{"formula": "first transition state for In–N bond cleavage in In(OH)F(H₂O)-NHIn(OH)₂(H₂O) (InN cluster model) by HCl in water", "case": "3 further explicit waters, etchant at 1 mol/L, its parts already together, a path on which the metal first binds the new group; at this point: In-Cl forms", "xc": "ωB97M-V/SMD//B3LYP-D4", "remark": "the vibrations don't confirm a saddle", "In-Cl Wiberg bond order (forming bond)": 0.35}